Simulation summary

Crystal & Space group & System & Method & Density of states N(E) averaged over approximately EF ± 0.4 eV [states/eV per atom] \\
\hline
orthorhombic Ta₂NiRh & Pmm2, no. 25 & 1 + 1 superlattice & LDA & 0.954 \\